ZnInGaO4 (space group R3m), Nb on In's site; DFT-r2SCAN (remark: the spin is unsure); number of unpaired spins in charge state +2: 0.0; number of unpaired spins in charge state +1: 1
ordered Hf₀.₅Zr₀.₅O₂ (space group No. 65), Taᵢ; DFT-r2SCAN (remark: the spin is unsure; a lower state may be missing); number of unpaired spins in charge state +5: 0.0; number of unpaired spins in charge state +3: 0.0; number of unpaired spins in charge state +2: 1; number of unpaired spins in charge state +1: 0.0; number of unpaired spins in charge state 0: 1; number of unpaired spins in charge state -1: 0.0
ordered Sc₀.₁₂₅Al₀.₈₇₅N (space group No. 8), Ti_Sc, alloy with an ordered atomic arrangement; DFT-r2SCAN (remark: the spin is unsure); number of unpaired spins in charge state +1: 0.0; number of unpaired spins in charge state 0: 1; number of unpaired spins in charge state -1: 2; Ti local moment for q = 0 (PAW sphere): 0.82 μB; Ti local moment for q = -1 (PAW sphere): 1.43 μB
C40 molybdenum disilicide, Feᵢ; DFT-r2SCAN (remark: a lower state may be missing); number of unpaired spins in charge state -1: 1; number of unpaired spins in charge state -2: 0.0; Fe local moment for q = -1 (PAW sphere): 0.70 μB
fluorite calcium fluoride, Li_Ca; DFT-r2SCAN; number of unpaired spins in charge state +1: 0.0; number of unpaired spins in charge state 0: 1; number of unpaired spins in charge state -1: 0.0; Li local moment for q = 0 (PAW sphere): 0.00 μB
trigonal tellurium (space group No. 152), Pᵢ; r2SCAN+rVV10 (remark: the spin is unsure; a lower state may be missing); number of unpaired spins in charge state +3: 0.0; number of unpaired spins in charge state +1: 0.0; number of unpaired spins in charge state 0: 1; number of unpaired spins in charge state -1: 0.0; P local moment for q = 0 (PAW sphere): 0.15 μB
3C-silicon carbide (space group No. 216), W_C; DFT-r2SCAN (remark: the spin is unsure); number of unpaired spins in charge state +4: 0.0; number of unpaired spins in charge state +2: 0.0; number of unpaired spins in charge state +1: 1
AlSb (aluminum antimonide) (space group No. 216), Ni_Al; r2SCAN+rVV10; number of unpaired spins in charge state 0: 3; number of unpaired spins in charge state -1: 2; number of unpaired spins in charge state -2: 1; Ni local moment for q = 0 (PAW sphere): 1.19 μB; Ni local moment for q = -1 (PAW sphere): 1.08 μB; Ni local moment for q = -2 (PAW sphere): 0.68 μB
zinc-blende InP (space group F-43m), Ta on In's site; r2SCAN+rVV10 (remark: the spin is unsure); number of unpaired spins in charge state +2: 0.0; number of unpaired spins in charge state +1: 1; number of unpaired spins in charge state 0: 2; Ta local moment for q = +1 (PAW sphere): 0.57 μB; Ta local moment for q = 0 (PAW sphere): 1.06 μB
AsGeSe (space group No. 52), Siᵢ; r2SCAN+rVV10 (remark: the spin is unsure; a lower state may be missing; the guest may have taken a host atom's site); number of unpaired spins in charge state 0: 0.0
sapphire (alumina), Nᵢ; DFT-r2SCAN (remark: the spin is unsure; a lower state may be missing); number of unpaired spins in charge state +3: 0.0; number of unpaired spins in charge state +1: 2; number of unpaired spins in charge state 0: 1; number of unpaired spins in charge state -1: 0.0; N local moment for q = +1 (PAW sphere): 0.74 μB; N local moment for q = 0 (PAW sphere): 0.51 μB
rutile titanium dioxide (space group No. 136), Siᵢ; DFT-r2SCAN (remark: a lower state may be missing); number of unpaired spins in charge state +4: 0.0; number of unpaired spins in charge state +3: 1